formula; symmetry; system; method; result; experiment
CoV; Pm-3m; -; DFT (r2SCAN); volume 12 Å³ per atom; -
Sn₂Ir₂Mg; P3̄m1, #164; +1.5% biaxial strain in the (11-20) plane, other dimensions held; DFT (r2SCAN); calculated band gap 0.0 eV; -
ZnTa₂O₆ (zinc tantalate); P4₂/mnm, #136; -; HSEsol; calculated band gap 4.3 eV; ZnTa2O6 (Pbcn): band gap = 4.36 eV
Zn₂Cu₃Sb; P3̄m1, #164; -; hybrid DFT (HSE06); volume 15 Å³ per atom; -
ZnHg₃SeTe₃; Pmm2, #25; +0.8% biaxial strain in the (001) plane; hybrid DFT (HSE06); calculated smallest direct gap 0.312 eV; -
AgPd₂Zr; I4/mmm, #139; -; EAM (force field); "shear modulus (Hill average) 30.51 GPa; Young's modulus (Hill average) 85.49 GPa; elastic constant C11 165.6 GPa; elastic constant C12 117.2 GPa; elastic constant C13 146.2 GPa; elastic constant C33 177.1 GPa"; -
zinc-blende beryllium telluride; -; +2.4% biaxial strain in the (110) plane, other dimensions held; vdW-DF3-opt1; calculated band gap 1.9 eV; unstrained BeTe (zinc blende, F-43m): band gap = 2.8 eV (300 K, indirect, optical reflection)
TiSiO₄ (titanium orthosilicate); P2/c, #13; -; DFT-PBEsol; formation energy -2.9 eV per atom; -